MgCo<sub>2</sub>Al<sub>3</sub> intermetallic [P4/mmm, tetragonal] was studied in PBEsol, where its D(E) averaged from about 0.2 eV below to about 0.2 eV above E<sub>F</sub> equals 0.502 states/eV per atom, its shear modulus (VRH average) equals 37.40 GPa, its Young's modulus (Voigt–Reuss–Hill average) equals 100.8 GPa, its second-order elastic constant C<sub>11</sub> equals 229.4 GPa, its second-order elastic constant C<sub>12</sub> equals 51.12 GPa and its second-order elastic constant C<sub>13</sub> equals 71.98 GPa.